DFT results

We ran DFT-LDA on Te substituting for As (next to 4 Ga) in Ga2AlNAs2 (space group Imm2) (1 in 10) (remark: doubtful: it includes the strain energy of another functional's geometry) and found that its substitutional energy is 0.8 eV.
When an atomically thin sheet of CuO2Sn (space group P4mm) (1-layer-thick film) is calculated with DFT-LDA, the workfunction is 5.4 eV.
We ran DFT (PBE) on Al4GaIn3N8 (space group P1) and found that its mean separation ⟨d⟩ between indium and its 4 closest neighbors is 2.143 angstrom.
We ran HSE03 on InN6Sc5 (100) (space group C2/m) (9.6 Å thick) and found that its calculated electronic band gap is 1.4 eV.
We ran HSE03 on the Cu_Mg defect in CdMgSTe (space group P3m1) (biaxially strained by +1% in the ordered crystal's own (0001) plane, 1 out of 9) (remark: doubtful) and found that its net magnetic moment of the simulation cell (spin only) is 1 μ_B.
We ran DFT (PBEsol) on CuW (100) (space group P4/nmm) (7.9 Å thick) and found that its workfunction is 4.1 eV.
We ran DFT-LDA on the (11-20) surface of rhombohedral Bi (space group R-3m) (9.2 Å film) (remark: doubtful) and found that its density of states within about 0.2 eV of the Fermi energy is 0.261 states/eV per atom.
We ran DFT (PBE) on Pb3STe2 (10-10) (space group P-3m1) (3.9 Å thick) and found that its CBM depth below vacuum is 4.1 eV.